First-principles data

Compound, System, Theory, Ionization energy [eV], experimental value
β-GaS, "two-dimensional (2D) nanosheet, 1-layer", LDA, 6.50, GaS (P63/mmc): ionisation energy = 6.5 eV